First-principles data

1. amorphous HfO2 bearing 6.7 fluorine atoms per square nanometer, reaction Hf(MeCp)2Me(OMe) → Hf(MeCp)2(OMe)* + Me* (Hf(MeCp)2Me(OMe) = methoxo(methyl)bis(methylcyclopentadienyl)hafnium), 1.19 nm² supercell, gas pressure 10 Pa: transition-state theory on ωB97M-V//r²SCAN+rVV10 (remark: r2SCAN+rVV10 missed its lab check on sticking probabilities; a lower path may exist; crowded by its periodic images; one patch of a glass that a learned potential made; the product can fall back, so it assumes a further step that takes 1 s; the slab has a lower form) base-10 logarithm of the per-site net rate in s⁻¹ at 150 °C, assuming no competing reactions -6.3, base-10 logarithm of the per-site net rate in s⁻¹ at 250 °C, assuming no competing reactions -5.0, base-10 logarithm of the per-site net rate in s⁻¹ at 350 °C, assuming no competing reactions -4.4, base-10 logarithm of the per-site net rate in s⁻¹ at 450 °C, assuming no competing reactions -5.7
2. bare Cu(111) surface, reaction CoCp(CO)2 → Co(C5H5)(CO)* + CO* (CoCp(CO)2 = dicarbonyl(cyclopentadienyl)cobalt) at a full inhibitor layer of acetylacetone (enol) (bound by Hacac → C5H7O2* + ½ H2; 2.7 per nm²), less one molecule per cell,, simulation cell cross-section 1.48 nm²: r²SCAN+rVV10 (remark: an unconfirmed saddle; the inhibitors move aside, over an unknown barrier) Bader charge of the reacting Cu atom at the transition state 0.12 e, Bader charge of the reacting Co atom at the transition state 0.56 e, Bader charge of the reacting C atom at the transition state 0.65 e
3. bare Ru(10-10), reaction MoOCl4 → MoOCl3* + Cl*, 0.92 nm² cell: rev-vdW-DF2//r²SCAN+rVV10 (remark: r2SCAN+rVV10 missed its lab check on barriers; a bond of the adsorbed molecule is much longer than in the gas; its electronic state is in doubt; other bonds change too; r2SCAN+rVV10's magnetism here may be an artefact) activation barrier relative to the adsorbed state 0.17 eV
4. clean TiN(100) surface, reaction [CH2O3S]H* + RuO4 → [CH2O3S]ORuO2(OH)* at a full inhibitor layer of methanesulfonic acid (bound by MeSO3H → CH3SO3* + ½ H2; 5.6 per nm²), simulation cell cross-section 1.78 nm²: r²SCAN+rVV10 (remark: an unconfirmed saddle; its electronic state is in doubt) Bader charge of the reacting C atom at the transition state -0.25 e, Bader charge of the reacting H atom at the transition state 0.51 e
5. methylated a-SiO2 slab modeling SiOCH, bearing 2.8 Si-CH3 groups and 1.4 OH groups per nm², reaction O-[C3H9Si]* + Mn(iPr-amd)2 → O-Mn(iPr-amd)* + [C3H9Si]iPr-amd (Mn(iPr-amd)2 = bis(N,N'-diisopropylacetamidinato)manganese) at a full inhibitor layer of (dimethylamino)trimethylsilane (bound by SiMe3(NMe2) + H* → SiC3H9* + C2H7N; 0.7 per nm²), 1.45 nm² supercell, gas pressure 10 Pa: transition-state theory on r²SCAN+rVV10 (remark: not checked against measurements; one patch of a glass that a learned potential made; the slab may have a lower form; with estimated vibrations) base-10 logarithm of the per-site net rate in s⁻¹ at 150 °C, assuming no competing reactions -21.6, base-10 logarithm of the per-site net rate in s⁻¹ at 250 °C, assuming no competing reactions -18.8, base-10 logarithm of the per-site net rate in s⁻¹ at 350 °C, assuming no competing reactions -16.8
6. bare W(110) surface, reaction Hf(NMe2)4 → Hf(NMe2)3* + NMe2* (Hf(NMe2)4 = tetrakis(dimethylamido)hafnium) at a full inhibitor layer of (tert-butyl)(dimethylamino)dimethylsilane (bound by SiMe2(tBu)(NMe2) → SiC8H20N* + ½ H2; 2.0 per nm²), simulation cell cross-section 1.48 nm²: rev-vdW-DF2//r²SCAN+rVV10 (remark: not checked against measurements; the inhibitors move aside, over an unknown barrier) adsorbed-product state energy with respect to the isolated reactants 1.80 eV